Simulation summary

| compound | case | method | remark | result |
|---|---|---|---|---|
| hydrogen-passivated Si0.5Ge0.5(100)-2×1 surface with a single H bonded to every dimer atom | etch step Cl2(g) → Cl (on the site's neighbour Ge) + Cl (on the site's own Si), with the surface's Si-Ge parted (the first reaction of Cl2 near the Si-Si back bond of (*Ge)(*GeH)(*Si)SiH), at a site with one Si that starts bonded to H at 1.49, Si at 2.36, Ge at 2.40 and Ge at 2.45 Å, 1.22 nm² cell | HSE06-D3(BJ)//r2SCAN+rVV10 | r2SCAN+rVV10 missed its lab check on barriers; another bond may react more easily; one random arrangement of the alloy | reaction barrier measured from the adsorbed initial state 0.53 eV; barrier height relative to the separated reactants 0.27 eV; Ea (reverse) 3.51 eV; overall reaction barrier, taken as the greatest climb from any state to one after it 0.53 eV |
| hydroxylated bixbyite In2O3(111), with 3.4 bridging OH per nm² | reaction O-ZnCl* + H2O → O-Zn(OH)* + HCl (co-reactant's ligand exchange; following O-H* + ZnCl2 → O-ZnCl* + HCl; the grafted Zn is bonded to one O and one OH of the surface), 1.78 nm² cell | HSE06-D3(BJ)//r2SCAN+rVV10 | r2SCAN+rVV10 missed its lab check on barriers; a lower path may exist; no saddle was found | activation energy with respect to the adsorbed reactant 2.55 eV |
| α-cristobalite SiO2(101) surface with 4.9 single silanol groups/nm² | reaction O-AlCl2* + H2 → O-AlHCl* + HCl (co-reactant's ligand exchange; following O-H* + AlCl3 → O-AlCl2* + HCl; the grafted Al is bonded to one O and one OH of the surface), 1.63 nm² cell | HSE06-D3(BJ)//r2SCAN+rVV10 | r2SCAN+rVV10 missed its lab check on barriers | ΔE‡ relative to the adsorbed reactants 1.87 eV; ETS relative to the separated reactants 1.75 eV; Ea,rev (from adsorbed products) 0.58 eV |
| H/GaP(001)-(2×2) | reaction GaCl3(g) + H* → GaCl2* + HCl(g) (exchange with a surface group; the molecule's Cl atom bonds to the surface group's H atom, and the rest of the molecule stays on the surface) at a surface P atom, one H on each dimer, 1.18 nm² cell | RPBE//r2SCAN+rVV10 | not checked against measurements; no saddle was found | ΔE‡ relative to the adsorbed reactants 1.29 eV |
| amorphous Ta2O5 with a surface OH density of 4.7 nm⁻² | etch step HCl(g) → Cl (held as an anion, near the surface but with no covalent bond to it) + H (on 1 O) (HCl splitting its H-Cl bond, starting over Ta and O), 1.27 nm² cell | r2SCAN+rVV10 | not checked against measurements; no saddle was found; one patch of a glass that a learned potential made; the barrier from the intact adsorbed state is unknown; the surface is metastable, as it has a lower form | reaction barrier relative to the initial structure of the pathway 0.00 eV |
| 4H-SiC(11-20):H surface | reaction Al(CH3)3(g) + H* → Al(CH3)2* + CH4(g) (exchange with a surface group; the two bonds swap partners) at a surface Si atom, 1.07 nm² cell | HSE06-D3(BJ)//r2SCAN+rVV10 with a CCSD(T) cluster correction | not checked against measurements | ΔE‡ relative to the adsorbed reactants 1.91 eV; ETS relative to the separated reactants 1.19 eV; Ea,rev (from adsorbed products) 1.66 eV; overall energy barrier including desorption (largest rise from any state to a subsequent one) 1.91 eV |
| (0001) surface of β-Si3N4 terminated by Cl (6.0 nm⁻²) and NH (6.0 nm⁻²) | etch step (*N)SiCl3 + Cl2(g) → *NCl + SiCl4(g) (Cl2 breaking the last Si-N back bond; once the site has reacted with 2 HCl), 1.50 nm² cell | HSE06-D3(BJ)//r2SCAN+rVV10 with a CCSD(T) cluster correction | r2SCAN+rVV10 missed its lab check on barriers; a lower path may exist; includes the strain of a crowded layer | reaction barrier measured from the adsorbed initial state 2.63 eV; barrier height relative to the separated reactants 2.41 eV; reverse barrier height measured from the adsorbed product state 3.46 eV; overall energy barrier (largest increase from any state to a subsequent one, including desorption) 2.63 eV |
| bare Ti(0001) surface | reaction Ti(NMe2)4 → Ti(NMe2)3* + NMe2* (dissociative adsorption), 1.19 nm² cell | rev-vdW-DF2//r2SCAN+rVV10 | r2SCAN+rVV10 missed its lab check on barriers; a higher saddle may lie on the way; its electronic state is in doubt; r2SCAN+rVV10's magnetism here may be an artefact; the saddle covers only a later part of the step | Ea from the start of the path 0.01 eV; transition state energy with respect to the isolated reactants -2.75 eV; effective energy barrier (largest climb from any state to any later state on the path) 0.02 eV |
| H/Si(110) at a coverage of one H on every top-layer Si atom | etch step (*Si)(*SiH)2Si• + CH3F(g) → (*Si)(*SiH)2SiF + CH3(g) (the dangling bond taking F from CH3F), 1.25 nm² cell | r2SCAN+rVV10 | this method missed its lab check on barriers; semilocal DFT tends to lower or remove radicals' barriers | reaction barrier measured from the adsorbed initial state 0.76 eV; barrier height relative to the separated reactants 0.58 eV; reverse barrier height measured from the adsorbed product state 1.72 eV; overall energy barrier (largest increase from any state to a subsequent one, including desorption) 0.76 eV |
| CaMgSi2O6 (amorphous) | reaction Si-O + NH3 → Si-NH2 + H-O of one molecule with one Si-O bond, at one 1.68 Å bond picked as typical, with the attacked Si bonded to 4 O, and the leaving O to 2 Si and 1 Ca at angles of 89° and 124° to the bond | r2SCAN+rVV10 | barely checked against measurements; a learned potential made the glass; other bonds change too; probably about 0.2 eV too low, to judge by coupled cluster on molecules; the search is unsure in glasses with a metal; the highest of 2 saddles; includes the molecule's move from another atom, where it may react more easily | ETS − E(lowest state of the molecule beside the bond) 0.57 eV |
| five-coordinate site of α-AlF3(01-12) | ligand transfer F* + CCl4 → Cl* + CFCl3, which hands Cl to a top Al atom (originally bonded to 5 F), 1.92 nm² cell | HSE06-D3(BJ)//r2SCAN+rVV10 | r2SCAN+rVV10 missed its lab check on barriers; the saddle may be that of another motion | reaction barrier with respect to the adsorbed reactant 0.63 eV; TS energy relative to separated reactants 0.07 eV; reverse activation energy from an intermediate 0.21 eV |
| Ge(111), with one H on each top Ge atom | etch step (*Ge)GeH(OH)2 + HF(g) + H2O(g) → *GeH + GeHF(OH)2(g) + H2O(g) (HF breaking the last Ge-Ge back bond, with H2O as the proton's relay), 1.25 nm² cell | r2SCAN+rVV10 | this method missed its lab check on barriers | reaction barrier measured from the adsorbed initial state 1.72 eV; barrier height relative to the separated reactants 0.51 eV; reverse barrier height measured from the adsorbed product state 1.15 eV; overall energy barrier (largest increase from any state to a subsequent one, including desorption) 1.72 eV |
| TiN(111) surface with every next-layer N site occupied by NH | reaction N-H* + ZrCl4 → N-ZrCl3* + HCl (first ligand exchange), 0.93 nm² cell | r2SCAN+rVV10 | this method missed its lab check on barriers | activation energy with respect to the adsorbed reactant 0.52 eV; transition state energy with respect to the isolated reactants -1.13 eV; activation energy of the reverse reaction starting from the adsorbed products 0.45 eV; overall energy barrier including desorption (largest rise from any state to a later one) 0.52 eV |
| N-adatom-decorated AlN(0001)-(2×2) covered with H apart from the reacting site | reaction SiH3* + H* → SiH4(g) (recombinative desorption) at an adatom and the nearest rest atom (N-SiH3 and Al-H), 1.00 nm² cell | r2SCAN+rVV10 | this method missed its lab check on barriers | activation energy barrier (Ea) 2.93 eV; activation energy of the reverse reaction starting from the adsorbed products 0.06 eV; overall energy barrier including desorption (largest rise from any state to a later one) 3.46 eV |
| amorphous Si2N2O with 1.7 NH2, 3.4 OH and 3.4 NH per nm² | etch step (*NH)(*O)SiF2 + HF(g) + H2O(g) → (*O)SiF3···*NH2 + H2O(g) (HF adding across the Si-N back bond, with H2O as the proton's relay; once the site has reacted with 1 HF), at the Si that starts bonded to F at 1.58, F at 1.60, O at 1.62 and N at 1.68 Å, 1.18 nm² cell | r2SCAN+rVV10 | this method missed its lab check on barriers; a higher saddle may lie on the way; a lower path may exist; its edge-sharing tetrahedra may be unusually reactive; one patch of a glass that a learned potential made; one site of one small amorphous model; the surface is metastable, as it has a lower form | reaction barrier measured from the adsorbed initial state 1.62 eV |
| pristine InP(110) surface | reaction SiH3(NiPr2) → SiH3* + NiPr2* (dissociative adsorption), 1.47 nm² cell | HSE06-D3(BJ)//r2SCAN+rVV10 | r2SCAN+rVV10 missed its lab check on barriers; a lower path may exist | activation energy with respect to the adsorbed reactant 1.19 eV; transition state energy with respect to the isolated reactants 0.15 eV; energy barrier of the reverse step 0.78 eV; effective energy barrier (largest climb from any state to any later state on the path) 1.19 eV |